Computed values

Crystal & Space group & Method & Theoretical band gap with SOC [eV] & experiment \\
\hline
UPt & Cmcm & r2SCAN meta-GGA & 0.00 & UPt (phase not stated): band gap = 0 eV (a metal, no gap) \\
Fe3 Pt1 Rh2 & P4/mmm, No. 123 & r2SCAN meta-GGA & 0.00 & - \\
Al1 Ba1 Sn3 & Cmcm, No. 63 & r2SCAN meta-GGA & 0.00 & - \\
Au1 Ba1 Ga2 Ge1 & I4̄m2, No. 119 & r2SCAN meta-GGA & 0.00 & - \\
Bi2 Ca3 O7 & Cmc2₁, No. 36 & HSE06 hybrid DFT & 0.00 & - \\
Ba6PtAgAu2 & R3 & r2SCAN meta-GGA & 0.00 & - \\
Ta3MoGa2C2 & P3m1 & r2SCAN meta-GGA & 0.00 & - \\
Ag1 Cu4 Sb1 & F4̄3m, No. 216 & r2SCAN meta-GGA & 0.00 & - \\
As1 Ba1 O1 Sn1 & P6₃mc, No. 186 & HSE06 hybrid DFT & 0.00 & - \\
Sc2CoAuGa4 & Amm2 & r2SCAN meta-GGA & 0.00 & - \\
B1 Mg1 Pd2 Pt1 & P4/mmm, No. 123 & r2SCAN meta-GGA & 0.00 & - \\
Bi1 Sb5 Sc6 & C2/m, No. 12 & HSE06 hybrid DFT & 0.00 & - \\
SrCm₂O₄ & Cmcm, No. 63 & r2SCAN meta-GGA & 1.92 & - \\
YSc3(BO3)4 & P-1 & HSE06 hybrid DFT & 6.26 & - \\
Au1 Ge1 Si1 & Pmm2, No. 25 & HSE06 hybrid DFT & 0.00 & - \\
PtAs & P-3m1 & r2SCAN meta-GGA & 0.00 & - \\
Au1 Pb1 Sb1 & P6₃mc, No. 186 & HSE06 hybrid DFT & 0.00 & - \\
Bi3 C2 Sc7 & Cmmm, No. 65 & r2SCAN meta-GGA & 0.00 & - \\
Fe2VTe4 & C2/m & r2SCAN meta-GGA & 0.00 & - \\
Cu2 Ga1 Te3 & Cc, No. 9 & r²SCAN+rVV10 & 0.00 & - \\
Sc5BiSb4 & Immm & HSE06 hybrid DFT & 0.00 & - \\
Ce1 I4 La1 & P2/m, No. 10 & r²SCAN+rVV10 & 0.00 & - \\
Mg3 N3 W1 & Cmcm, No. 63 & HSE06 hybrid DFT & 0.00 & - \\
Ge1 In2 Po1 & I4̄2d, No. 122 & HSE06 hybrid DFT & 0.00 & - \\